[DFT-PBEsol] cubic Cl6CsRbSn (space group F-43m, No. 216): average high-frequency dielectric constant = 2.983, n∞ (orientational average) = 1.727, extraordinary minus ordinary refractive index = 0.000